1. Ir2B in Fm-3m, no. 225: DFT (r2SCAN) energy of formation 0.05 eV/atom
2. magnesium nickel hydride in I-42m, no. 121: hybrid DFT (HSE06) calculated least direct gap 2.72 eV; vs observed: Mg2NiH4 (low-temperature monoclinic, C2/c): band gap 1.68 eV (powder, resistivity and reflection)